Computed values

Compound & Space group & Case & Method & Result & measured \\
\hline
orthorhombic CoB (cobalt monoboride) & Pnma, orthorhombic & biaxially strained by +0.75% in the (100) plane & DFT-PBEsol & electronic DOS in a window of about ±0.2 eV centered on the Fermi energy 0.185 states/eV per atom; total energy per atom referenced to zero strain 1.314 meV atom⁻¹; average of the two in-plane principal stresses (tension taken as positive) 3.920 GPa & - \\
hexagonal FeCoZn & P6$_3$/mmc, hexagonal & - & DFT-PBEsol & V/N 11.5 Å3/atom & - \\
tetragonal MgBeSi$_2$As$_4$ & I$\bar{4}$, tetragonal & ε$_{biax}$ = -3% in the (001) plane, all other strains zero & DFT-PBEsol & computed bandgap energy 0.96 eV & - \\
trigonal Ge$_3$TeS$_3$Se$_2$ & P3m1, trigonal & - & rev-vdW-DF2 & computed bandgap energy 0.00 eV & - \\
Ti2V2CN3 & Cmmm & +2.4% uniaxial strain along [001] & DFT-PBEsol & electronic DOS in a window of about ±0.2 eV centered on the Fermi energy 0.510 states/eV per atom; total energy per atom referenced to zero strain 6.941 meV atom⁻¹; tension-positive uniaxial stress 10.92 GPa & - \\
rhombohedral Sb$_2$S$_3$ (antimony trisulfide) & R$\bar{3}$c, rhombohedral & - & DFT-r2SCAN & computed bandgap energy 1.18 eV & Sb2S3 (antimonite, Pnma): band gap 1.7 eV \\
ZrTaRu2 & P4/mmm & - & DFT-HSE06 & V/N 16.4 Å3/atom & - \\
tetragonal W$_5$Sb$_4$ & I4/m, tetragonal & - & DFT-r2SCAN & electronic DOS in a window of about ±0.2 eV centered on the Fermi energy 0.602 states/eV per atom & - \\